Simulation summary

Nb4N3 [I4/mmm, No. 139], titanium impurity atoms dissolved, chemical-potential range limited by precipitation of the pure elements or by vacancies forming spontaneously, without other compounds as competing phases by RPBE on r²SCAN geometries (remark: not checked against measurements) => activation energy for interstitial diffusion at equilibrium under Nb-rich conditions, referenced to the most stable site 8.47 eV, activation energy for interstitial diffusion at equilibrium under N-rich conditions, referenced to the most stable site 9.84 eV